Computed values

r²SCAN with a full core hole gives an O atom (neighbours Zn at 1.91 Å (which has 4 O), Zn at 1.94 Å (4 O), Zn at 1.96 Å (4 O), Ga at 2.05 Å (4 O)) in amorphous gallium zinc oxide with an atomic Ga:Zn ratio of 1:2 (melt-quench model no. 7, without defects, 1 eV smearing, energy calibration from the experimental ZnO peak position) (remark: such values missed their lab check; a learned potential made the glass) an onset of the O K-edge absorption (where the cross-section reaches 0.25 Mb) of 532.68 eV, a centroid of the O K-edge absorption (over 528 to 548 eV) of 538.67 eV, a peak energy of the O K-edge absorption (1st of 2 peaks) of 534.9 eV and a peak energy of the O K-edge absorption (2nd of 2 peaks) of 543.1 eV.
r²SCAN with a full core hole predicts that an O atom (of a hydroxyl; neighbours In at 2.26 Å (which has 5 O), In at 2.26 Å (6 O), In at 2.30 Å (5 O); H at 1.020 Å; 1.02 Å from the defect) at interstitial H (charge +1; as a hydroxyl; nearest metals In at 2.6 Å, In at 2.6 Å, In at 2.6 Å, In at 2.8 Å and Zn at 2.8 Å) in amorphous indium zinc oxide with an atomic In:Zn ratio of 5:1 (broadened by 1 eV, energy scale aligned to the experimental peak of ZnO) (remark: such values missed their lab check; a learned potential made the glass; includes a lasting rearrangement of the glass) has an onset of the O K-edge absorption (where the cross-section reaches 0.25 Mb) of 532.80 eV, a centroid of the O K-edge absorption (over 528 to 548 eV) of 539.23 eV, a peak energy of the O K-edge absorption (1st of 3 peaks) of 534.2 eV, a peak energy of the O K-edge absorption (2nd of 3 peaks) of 539.2 eV and a peak energy of the O K-edge absorption (3rd of 3 peaks) of 545.8 eV.
r²SCAN with a full core hole gives an O atom (of a hydroxyl; neighbours In at 2.11 Å (which has 5 O), In at 2.25 Å (5 O), In at 2.31 Å (6 O); H at 0.989 Å; 0.99 Å from the defect) at interstitial H (charge +1; as a hydroxyl; nearest metals In at 2.5 Å, In at 2.6 Å, Ga at 2.6 Å, In at 2.6 Å and In at 2.7 Å) in amorphous indium gallium oxide with an atomic In:Ga ratio of 2:1 (broadened by 1 eV, energy scale aligned to the experimental peak of ZnO) (remark: such values missed their lab check; a learned potential made the glass) an onset of the O K-edge absorption (where the cross-section reaches 0.25 Mb) of 533.60 eV, a centroid of the O K-edge absorption (over 528 to 548 eV) of 539.25 eV, a peak energy of the O K-edge absorption (1st of 3 peaks) of 534.7 eV, a peak energy of the O K-edge absorption (2nd of 3 peaks) of 537.3 eV and a peak energy of the O K-edge absorption (3rd of 3 peaks) of 539.9 eV.
r²SCAN with a full core hole gives an O atom (neighbours Zn at 1.95 Å (which has 4 O), Zn at 1.96 Å (3 O), Zn at 2.05 Å (3 O), In at 2.13 Å (5 O); 3.35 Å from the defect) at an O vacancy (charge 0; the missing O was bonded to 1 In and 2 Zn; nearest metals Zn at 1.6 Å, In at 1.8 Å, Zn at 2.1 Å, Zn at 3.8 Å and In at 4.0 Å) in reduced-density amorphous InGaZnO4 (ρ = 5.24 g cm⁻³) (broadened by 1 eV, energy scale aligned to the experimental peak of ZnO) (remark: such values missed their lab check; a learned potential made the glass) an onset of the O K-edge absorption (where the cross-section reaches 0.25 Mb) of 531.72 eV, a centroid of the O K-edge absorption (over 528 to 548 eV) of 538.71 eV, a peak energy of the O K-edge absorption (1st of 4 peaks) of 533.8 eV, a peak energy of the O K-edge absorption (2nd of 4 peaks) of 538.6 eV, a peak energy of the O K-edge absorption (3rd of 4 peaks) of 539.8 eV and a peak energy of the O K-edge absorption (4th of 4 peaks) of 544.6 eV.
r²SCAN with half a core hole gives an O atom (neighbours Zn at 1.96 Å (which has 4 O), Zn at 1.98 Å (4 O), Zn at 2.01 Å (5 O), In at 2.13 Å (5 O)) in amorphous In-Ga-Zn oxide (In:Ga:Zn = 5:1:6) (defect-free, quenched sample 6, 1 eV broadening, energy scale calibrated to ZnO's measured peak) (remark: such values missed their lab check; a learned potential made the glass) an onset of the O K-edge absorption (where the cross-section reaches 0.25 Mb) of 531.97 eV, a centroid of the O K-edge absorption (over 528 to 548 eV) of 538.73 eV, a peak energy of the O K-edge absorption (1st of 3 peaks) of 534.9 eV, a peak energy of the O K-edge absorption (2nd of 3 peaks) of 537.2 eV and a peak energy of the O K-edge absorption (3rd of 3 peaks) of 544.2 eV.
LAK with a full core hole on r²SCAN geometries gives an O atom (neighbours Ga at 2.00 Å (which has 5 O), In at 2.06 Å (6 O), In at 2.11 Å (6 O), In at 2.20 Å (6 O)) in amorphous In-Ga-Zn-O (In:Ga:Zn = 3:2:1) (melt-quench model no. 2, without defects, 1 eV smearing, energy calibration from the experimental ZnO peak position) (remark: such values missed their lab check; a learned potential made the glass) an onset of the O K-edge absorption (where the cross-section reaches 0.25 Mb) of 532.26 eV, a centroid of the O K-edge absorption (over 528 to 548 eV) of 538.65 eV, a peak energy of the O K-edge absorption (1st of 2 peaks) of 534.0 eV and a peak energy of the O K-edge absorption (2nd of 2 peaks) of 536.7 eV.
r²SCAN with a full core hole predicts that an O atom (of a hydroxyl; neighbours Ga at 1.82 Å (which has 4 O), Ga at 1.97 Å (6 O); H at 0.979 Å; 0.98 Å from the defect) at interstitial H (charge +1; as a hydroxyl; nearest metals Ga at 2.3 Å, Ga at 2.4 Å, Ga at 2.5 Å, Ga at 2.5 Å and Ga at 3.1 Å) in amorphous Ga-Zn oxide (Ga:Zn = 5:1) (1 eV broadening, energy scale calibrated to ZnO's measured peak) (remark: such values missed their lab check; a learned potential made the glass) has an onset of the O K-edge absorption (where the cross-section reaches 0.25 Mb) of 534.14 eV, a centroid of the O K-edge absorption (over 528 to 548 eV) of 540.13 eV, a peak energy of the O K-edge absorption (1st of 3 peaks) of 537.5 eV, a peak energy of the O K-edge absorption (2nd of 3 peaks) of 543.1 eV and a peak energy of the O K-edge absorption (3rd of 3 peaks) of 547.2 eV.
r²SCAN with half a core hole gives an O atom (neighbours Zn at 1.96 Å (which has 4 O), Zn at 2.03 Å (4 O), Zn at 2.03 Å (4 O), In at 2.16 Å (5 O)) in amorphous In-Zn oxide (In:Zn = 1:5) (defect-free, quenched sample 6, rearranged to a lower form, 1 eV broadening, energy scale calibrated to ZnO's measured peak) (remark: such values missed their lab check; a learned potential made the glass) an onset of the O K-edge absorption (where the cross-section reaches 0.25 Mb) of 531.68 eV, a centroid of the O K-edge absorption (over 528 to 548 eV) of 538.85 eV, a peak energy of the O K-edge absorption (1st of 5 peaks) of 533.8 eV, a peak energy of the O K-edge absorption (2nd of 5 peaks) of 536.3 eV, a peak energy of the O K-edge absorption (3rd of 5 peaks) of 539.1 eV and a peak energy of the O K-edge absorption (4th of 5 peaks) of 543.1 eV.
LAK with a full core hole on r²SCAN geometries predicts that an O atom (of a hydroxyl; neighbours Zn at 2.03 Å (which has 5 O), Zn at 2.06 Å (4 O), In at 2.33 Å (6 O); H at 0.997 Å; 1.0 Å from the defect) at interstitial H (charge +1; as a hydroxyl; nearest metals Zn at 2.4 Å, In at 2.5 Å, Zn at 2.5 Å, In at 2.6 Å and Zn at 2.7 Å) in amorphous In-Ga-Zn-O (In:Ga:Zn = 1:1:4) (broadened by 1 eV, energy scale aligned to the experimental peak of ZnO) (remark: such values missed their lab check; a learned potential made the glass; includes a lasting rearrangement of the glass) has an onset of the O K-edge absorption (where the cross-section reaches 0.25 Mb) of 533.44 eV, a centroid of the O K-edge absorption (over 528 to 548 eV) of 539.33 eV and a peak energy of the O K-edge absorption (the only peak) of 538.5 eV.
r²SCAN with half a core hole predicts that an O atom (neighbours Ga at 1.83 Å (which has 4 O), Ga at 1.85 Å (4 O), In at 2.24 Å (5 O); 2.34 Å from the defect) at an O vacancy (charge +2; the missing O was bonded to 2 Ga and 1 Zn; nearest metals Ga at 2.1 Å, Ga at 2.4 Å, Ga at 2.8 Å, Ga at 3.0 Å and Zn at 3.2 Å) in amorphous In-Ga-Zn-O (In:Ga:Zn = 1:4:1) (broadened by 1 eV, energy scale aligned to the experimental peak of ZnO) (remark: such values missed their lab check; a learned potential made the glass) has an onset of the O K-edge absorption (where the cross-section reaches 0.25 Mb) of 532.48 eV, a centroid of the O K-edge absorption (over 528 to 548 eV) of 538.77 eV, a peak energy of the O K-edge absorption (1st of 2 peaks) of 534.1 eV and a peak energy of the O K-edge absorption (2nd of 2 peaks) of 537.9 eV.
r²SCAN with a full core hole gives an O atom (neighbours In at 2.03 Å (which has 5 O), In at 2.05 Å (5 O), In at 2.09 Å (6 O)) in In2O3 (amorphous) (melt-quench model no. 5, without defects, 1 eV smearing, energy calibration from the experimental ZnO peak position) (remark: such values missed their lab check; a learned potential made the glass) an onset of the O K-edge absorption (where the cross-section reaches 0.25 Mb) of 531.51 eV, a centroid of the O K-edge absorption (over 528 to 548 eV) of 538.41 eV, a peak energy of the O K-edge absorption (1st of 3 peaks) of 533.3 eV, a peak energy of the O K-edge absorption (2nd of 3 peaks) of 536.3 eV and a peak energy of the O K-edge absorption (3rd of 3 peaks) of 538.6 eV.
LAK with a full core hole on r²SCAN geometries predicts that the mean spectrum of 8 random O atoms in amorphous gallium zinc oxide with an atomic Ga:Zn ratio of 2:1 (melt-quench model no. 5, without defects, 1 eV smearing, energy calibration from the experimental ZnO peak position) (remark: such values missed their lab check; a learned potential made the glass) has an onset of the O K-edge absorption (where the cross-section reaches 0.25 Mb) of 532.60 eV, a centroid of the O K-edge absorption (over 528 to 548 eV) of 538.65 eV, a peak energy of the O K-edge absorption (1st of 2 peaks) of 534.8 eV and a peak energy of the O K-edge absorption (2nd of 2 peaks) of 537.4 eV.
r²SCAN with a full core hole predicts that an O atom (neighbours Ga at 1.84 Å (which has 4 O), Zn at 1.98 Å (4 O), Zn at 2.00 Å (4 O)) in amorphous gallium zinc oxide with an atomic Ga:Zn ratio of 1:5 (melt-quench model no. 7, without defects, 1 eV smearing, energy calibration from the experimental ZnO peak position) (remark: such values missed their lab check; a learned potential made the glass) has an onset of the O K-edge absorption (where the cross-section reaches 0.25 Mb) of 532.04 eV, a centroid of the O K-edge absorption (over 528 to 548 eV) of 538.52 eV, a peak energy of the O K-edge absorption (1st of 2 peaks) of 536.5 eV and a peak energy of the O K-edge absorption (2nd of 2 peaks) of 547.2 eV.
LAK with a full core hole on r²SCAN geometries predicts that an O atom (neighbours Ga at 1.78 Å (which has 4 O), Ga at 1.79 Å (4 O); 3.26 Å from the defect) at an O vacancy (charge 0; the missing O was bonded to 1 In and 2 Ga; nearest metals Ga at 1.4 Å, In at 2.0 Å, Ga at 2.7 Å, Ga at 2.9 Å and Ga at 3.3 Å) in amorphous In-Ga oxide (In:Ga = 1:5) (1 eV broadening, energy scale calibrated to ZnO's measured peak) (remark: such values missed their lab check; a learned potential made the glass) has an onset of the O K-edge absorption (where the cross-section reaches 0.25 Mb) of 531.31 eV, a centroid of the O K-edge absorption (over 528 to 548 eV) of 538.59 eV, a peak energy of the O K-edge absorption (1st of 3 peaks) of 534.6 eV, a peak energy of the O K-edge absorption (2nd of 3 peaks) of 541.8 eV and a peak energy of the O K-edge absorption (3rd of 3 peaks) of 547.2 eV.
r²SCAN with half a core hole gives an O atom (neighbours Ga at 1.85 Å (which has 4 O), Ga at 2.00 Å (6 O), Zn at 2.04 Å (4 O), Zn at 2.18 Å (3 O); 2.87 Å from the defect) at an O vacancy (charge 0; the missing O was bonded to 1 Ga and 2 Zn; nearest metals Zn at 1.4 Å, Ga at 1.7 Å, Zn at 1.9 Å, Ga at 3.1 Å and Ga at 3.4 Å) in amorphous gallium zinc oxide with an atomic Ga:Zn ratio of 1:1 (broadened by 1 eV, energy scale aligned to the experimental peak of ZnO) (remark: such values missed their lab check; a learned potential made the glass) an onset of the O K-edge absorption (where the cross-section reaches 0.25 Mb) of 532.68 eV, a centroid of the O K-edge absorption (over 528 to 548 eV) of 538.93 eV, a peak energy of the O K-edge absorption (1st of 2 peaks) of 535.4 eV and a peak energy of the O K-edge absorption (2nd of 2 peaks) of 540.0 eV.
r²SCAN with half a core hole gives an O atom (neighbours Ga at 1.85 Å (which has 5 O), In at 2.09 Å (5 O), In at 2.21 Å (6 O)) in amorphous In-Ga-Zn-O (In:Ga:Zn = 3:1:1) (melt-quench model no. 7, without defects, 1 eV smearing, energy calibration from the experimental ZnO peak position) (remark: such values missed their lab check; a learned potential made the glass) an onset of the O K-edge absorption (where the cross-section reaches 0.25 Mb) of 531.24 eV, a centroid of the O K-edge absorption (over 528 to 548 eV) of 538.84 eV, a peak energy of the O K-edge absorption (1st of 3 peaks) of 533.0 eV, a peak energy of the O K-edge absorption (2nd of 3 peaks) of 538.4 eV and a peak energy of the O K-edge absorption (3rd of 3 peaks) of 545.9 eV.
LAK with a full core hole on r²SCAN geometries predicts that an O atom (neighbours Ga at 1.91 Å (which has 4 O), Zn at 1.97 Å (3 O), Zn at 2.15 Å (4 O), In at 2.16 Å (5 O)) in amorphous In-Ga-Zn oxide (In:Ga:Zn = 1:3:2) (defect-free, quenched sample 8, 1 eV broadening, energy scale calibrated to ZnO's measured peak) (remark: such values missed their lab check; a learned potential made the glass) has an onset of the O K-edge absorption (where the cross-section reaches 0.25 Mb) of 532.25 eV, a centroid of the O K-edge absorption (over 528 to 548 eV) of 538.51 eV, a peak energy of the O K-edge absorption (1st of 2 peaks) of 533.8 eV and a peak energy of the O K-edge absorption (2nd of 2 peaks) of 538.8 eV.
LAK with a full core hole on r²SCAN geometries predicts that a hydroxyl's O at interstitial H (charge +1) in amorphous In-Ga-Zn oxide (In:Ga:Zn = 10:1:1) (remark: such values missed their lab check; a learned potential made the glass; some sites aren't minima in HSE06; some sites include a lasting rearrangement of the glass) has an onset of the O K-edge absorption (where the cross-section reaches 0.25 Mb, with 1 eV broadening, calibrated to ZnO's measured peak, mean over 28 sites) of 533.31 eV, an onset of the O K-edge absorption (where the cross-section reaches 0.25 Mb, with 1 eV broadening, calibrated to ZnO's measured peak, lowest of 28 sites) of 532.53 eV, an onset of the O K-edge absorption (where the cross-section reaches 0.25 Mb, with 1 eV broadening, calibrated to ZnO's measured peak, highest of 28 sites) of 533.80 eV, a scatter (1σ) of the onset of the O K-edge absorption (over 28 sites) of 0.31 eV, an onset of the O K-edge absorption (where the cross-section reaches 0.25 Mb, with 1 eV broadening, calibrated to ZnO's measured peak, mean over the 6 sites where it's bonded to 2 In) of 533.16 eV and an onset of the O K-edge absorption (where the cross-section reaches 0.25 Mb, with 1 eV broadening, calibrated to ZnO's measured peak, mean over the 7 sites where it's bonded to 2 In and 1 Zn) of 533.44 eV.
r²SCAN with half a core hole predicts that an O atom (neighbours Ga at 1.82 Å (which has 4 O), Ga at 2.01 Å (5 O), In at 2.16 Å (6 O), In at 2.20 Å (7 O)) in amorphous In-Ga oxide (In:Ga = 1:1) (defect-free, quenched sample 8, 1 eV broadening, energy scale calibrated to ZnO's measured peak) (remark: such values missed their lab check; a learned potential made the glass) has an onset of the O K-edge absorption (where the cross-section reaches 0.25 Mb) of 532.82 eV, a centroid of the O K-edge absorption (over 528 to 548 eV) of 539.25 eV, a peak energy of the O K-edge absorption (1st of 3 peaks) of 534.5 eV, a peak energy of the O K-edge absorption (2nd of 3 peaks) of 538.2 eV and a peak energy of the O K-edge absorption (3rd of 3 peaks) of 543.8 eV.
r²SCAN with half a core hole gives an O atom (of a hydroxyl; neighbours In at 2.20 Å (which has 6 O), In at 2.22 Å (6 O); H at 0.974 Å; 0.97 Å from the defect) at interstitial H (charge +1; as a hydroxyl; nearest metals Ga at 2.6 Å, In at 2.7 Å, In at 2.7 Å, Zn at 3.2 Å and Ga at 3.2 Å) in amorphous In-Ga-Zn-O (In:Ga:Zn = 2:3:1) (broadened by 1 eV, energy scale aligned to the experimental peak of ZnO) (remark: such values missed their lab check; a learned potential made the glass; includes a lasting rearrangement of the glass) an onset of the O K-edge absorption (where the cross-section reaches 0.25 Mb) of 533.36 eV, a centroid of the O K-edge absorption (over 528 to 548 eV) of 539.59 eV, a peak energy of the O K-edge absorption (1st of 2 peaks) of 534.8 eV and a peak energy of the O K-edge absorption (2nd of 2 peaks) of 538.4 eV.
r²SCAN with half a core hole predicts that an O atom (neighbours In at 2.16 Å (which has 6 O), In at 2.19 Å (6 O), In at 2.20 Å (6 O), In at 2.39 Å (5 O)) in amorphous indium zinc oxide with an atomic In:Zn ratio of 2:1 (melt-quench model no. 5, without defects, 1 eV smearing, energy calibration from the experimental ZnO peak position) (remark: such values missed their lab check; a learned potential made the glass) has an onset of the O K-edge absorption (where the cross-section reaches 0.25 Mb) of 530.81 eV, a centroid of the O K-edge absorption (over 528 to 548 eV) of 538.25 eV, a peak energy of the O K-edge absorption (1st of 3 peaks) of 532.8 eV, a peak energy of the O K-edge absorption (2nd of 3 peaks) of 537.2 eV and a peak energy of the O K-edge absorption (3rd of 3 peaks) of 538.8 eV.
r²SCAN with a full core hole gives an O atom (neighbours Zn at 1.90 Å (which has 3 O), In at 2.11 Å (5 O), In at 2.14 Å (6 O), In at 2.46 Å (6 O); 2.28 Å from the defect) at an O vacancy (charge +2; the missing O was bonded to 2 In and 1 Zn; nearest metals In at 2.3 Å, Zn at 2.4 Å, In at 2.6 Å, Zn at 2.9 Å and In at 3.1 Å) in amorphous In-Ga-Zn-O (In:Ga:Zn = 4:1:1) (broadened by 1 eV, energy scale aligned to the experimental peak of ZnO) (remark: such values missed their lab check; a learned potential made the glass) an onset of the O K-edge absorption (where the cross-section reaches 0.25 Mb) of 531.57 eV, a centroid of the O K-edge absorption (over 528 to 548 eV) of 538.42 eV, a peak energy of the O K-edge absorption (1st of 3 peaks) of 533.4 eV, a peak energy of the O K-edge absorption (2nd of 3 peaks) of 538.0 eV and a peak energy of the O K-edge absorption (3rd of 3 peaks) of 544.4 eV.
r²SCAN with a full core hole gives an O atom (neighbours Ga at 1.82 Å (which has 4 O), Ga at 1.95 Å (5 O), Ga at 1.98 Å (5 O)) in amorphous In-Ga-Zn-O (In:Ga:Zn = 1:2:1) (melt-quench model no. 8, without defects, 1 eV smearing, energy calibration from the experimental ZnO peak position) (remark: such values missed their lab check; a learned potential made the glass) an onset of the O K-edge absorption (where the cross-section reaches 0.25 Mb) of 532.66 eV, a centroid of the O K-edge absorption (over 528 to 548 eV) of 538.85 eV, a peak energy of the O K-edge absorption (1st of 4 peaks) of 534.9 eV, a peak energy of the O K-edge absorption (2nd of 4 peaks) of 536.5 eV, a peak energy of the O K-edge absorption (3rd of 4 peaks) of 538.6 eV and a peak energy of the O K-edge absorption (4th of 4 peaks) of 544.8 eV.
LAK with a full core hole on r²SCAN geometries gives an O atom (neighbours Zn at 1.95 Å (which has 4 O), Zn at 1.96 Å (4 O), Ga at 1.98 Å (5 O), Zn at 2.09 Å (5 O)) in amorphous In-Ga-Zn oxide (In:Ga:Zn = 2:1:3) (defect-free, quenched sample 7, 1 eV broadening, energy scale calibrated to ZnO's measured peak) (remark: such values missed their lab check; a learned potential made the glass) an onset of the O K-edge absorption (where the cross-section reaches 0.25 Mb) of 531.71 eV, a centroid of the O K-edge absorption (over 528 to 548 eV) of 538.75 eV, a peak energy of the O K-edge absorption (1st of 6 peaks) of 533.2 eV, a peak energy of the O K-edge absorption (2nd of 6 peaks) of 536.4 eV, a peak energy of the O K-edge absorption (3rd of 6 peaks) of 538.5 eV and a peak energy of the O K-edge absorption (4th of 6 peaks) of 540.5 eV.
r²SCAN with a full core hole predicts that an O atom (of a hydroxyl; neighbours Ga at 1.91 Å (which has 4 O), In at 2.29 Å (6 O), In at 2.33 Å (6 O); H at 0.991 Å; 0.99 Å from the defect) at interstitial H (charge +1; as a hydroxyl; nearest metals Ga at 2.4 Å, Ga at 2.5 Å, In at 2.5 Å, Ga at 2.6 Å and In at 2.8 Å) in amorphous indium gallium oxide with an atomic In:Ga ratio of 1:2 (broadened by 1 eV, energy scale aligned to the experimental peak of ZnO) (remark: such values missed their lab check; a learned potential made the glass) has an onset of the O K-edge absorption (where the cross-section reaches 0.25 Mb) of 533.93 eV, a centroid of the O K-edge absorption (over 528 to 548 eV) of 539.75 eV, a peak energy of the O K-edge absorption (1st of 3 peaks) of 535.5 eV, a peak energy of the O K-edge absorption (2nd of 3 peaks) of 537.2 eV and a peak energy of the O K-edge absorption (3rd of 3 peaks) of 539.2 eV.
r²SCAN with a full core hole gives an O atom (neighbours Ga at 1.85 Å (which has 5 O), Zn at 1.90 Å (4 O), In at 2.21 Å (6 O)) in amorphous In-Ga-Zn-O (In:Ga:Zn = 2:1:1) (melt-quench model no. 8, without defects, 1 eV smearing, energy calibration from the experimental ZnO peak position) (remark: such values missed their lab check; a learned potential made the glass) an onset of the O K-edge absorption (where the cross-section reaches 0.25 Mb) of 531.93 eV, a centroid of the O K-edge absorption (over 528 to 548 eV) of 538.42 eV, a peak energy of the O K-edge absorption (1st of 3 peaks) of 535.5 eV, a peak energy of the O K-edge absorption (2nd of 3 peaks) of 538.8 eV and a peak energy of the O K-edge absorption (3rd of 3 peaks) of 544.5 eV.
r²SCAN with half a core hole predicts that an O atom (neighbours Ga at 1.86 Å (which has 4 O), In at 2.05 Å (4 O), In at 2.37 Å (6 O); 2.42 Å from the defect) at an O vacancy (charge 0; the missing O was bonded to 2 In and 1 Ga; nearest metals In at 1.6 Å, Ga at 1.6 Å, In at 2.3 Å, In at 3.2 Å and Ga at 3.5 Å) in amorphous indium gallium oxide with an atomic In:Ga ratio of 3:1 (broadened by 1 eV, energy scale aligned to the experimental peak of ZnO) (remark: such values missed their lab check; a learned potential made the glass) has an onset of the O K-edge absorption (where the cross-section reaches 0.25 Mb) of 530.78 eV, a centroid of the O K-edge absorption (over 528 to 548 eV) of 538.57 eV, a peak energy of the O K-edge absorption (1st of 5 peaks) of 531.8 eV, a peak energy of the O K-edge absorption (2nd of 5 peaks) of 534.2 eV, a peak energy of the O K-edge absorption (3rd of 5 peaks) of 537.3 eV and a peak energy of the O K-edge absorption (4th of 5 peaks) of 540.1 eV.
r²SCAN with half a core hole predicts that an O atom (neighbours Zn at 1.95 Å (which has 4 O), Zn at 1.96 Å (4 O), In at 2.10 Å (3 O), In at 2.51 Å (5 O); 2.86 Å from the defect) at an O vacancy (charge 0; the missing O was bonded to 1 In and 2 Zn; nearest metals In at 1.2 Å, Zn at 1.8 Å, Zn at 1.8 Å, In at 3.4 Å and Zn at 3.5 Å) in amorphous In-Zn oxide (In:Zn = 1:1) (1 eV broadening, energy scale calibrated to ZnO's measured peak) (remark: such values missed their lab check; a learned potential made the glass) has an onset of the O K-edge absorption (where the cross-section reaches 0.25 Mb) of 531.38 eV, a centroid of the O K-edge absorption (over 528 to 548 eV) of 538.45 eV, a peak energy of the O K-edge absorption (1st of 5 peaks) of 532.6 eV, a peak energy of the O K-edge absorption (2nd of 5 peaks) of 534.2 eV, a peak energy of the O K-edge absorption (3rd of 5 peaks) of 536.9 eV and a peak energy of the O K-edge absorption (4th of 5 peaks) of 543.3 eV.